Computed values

When caesium lead bromide (CsPbBr$_3$) [Pnma] is calculated with HSE06+D3, the computed minimum vertical gap between the valence and conduction bands is 3.81 eV, the D$_{calc}$ is 5.32 g/cm^3 and the energy above the lowest-energy combination of other phases is -8 meV/atom. When CsPbBr3 (Pnma) is measured, the density is 4.86 g/cm³ (orthorhombic).
When RhV$_8$ [R-3] (spin-orbit: if heavy) is calculated with phonons alone in r2SCAN, at 300 K, the ρ$_{ph}$(300 K) from r2SCAN with any SOC correction is 25.49 μΩ cm and the r2SCAN electron mean free path at 300 K, including any spin-orbit correction is 3.5 nm.
We ran DFT-r2SCAN on Al$_3$CaCu$_2$ [P6/mmm] and found that its D$_{calc}$ is 4.06 g/cm^3, its energy above the lowest-energy combination of other phases is -9 meV/atom, its cohesive energy per atom is 3.80 eV/atom and its Fermi-level density of states is 0.25 per eV per atom.
When gadolinium sesquichloride (Gd$_2$Cl$_3$) [C2/m] (temperature: 300) is calculated with Boltzmann equation in the hybrid HSE06, the phonon ⟨Γ/ω⟩ at 300 K (HSE06, BTE) is 1.48 % and the relative weight of the Wigner coherence term in κ$_{lat}$ at 300 K (BTE with the HSE06 hybrid functional) is 3.25 %.
When Zn5Se4S [Imm2] is calculated with r2SCAN+rVV10, the E$_{form}$ is -0.9 eV/atom.
When GaPPd$_5$ [P4/mmm] is calculated with DFT-r2SCAN, the D$_{calc}$ is 10.17 g/cm^3, the energy above the lowest-energy combination of other phases is -18 meV/atom, the cohesive energy per atom is 4.40 eV/atom and the Fermi-level density of states is 0.12 per eV per atom.
When Li4Ti2O5 [Cmmm] is calculated with DFT-r2SCAN, the E$_{form}$ is -2.6 eV/atom.
We ran DFT-r2SCAN on FeGeNi$_6$ [Fm-3m] and found that its G is 97 GPa and its elastic modulus is 252 GPa.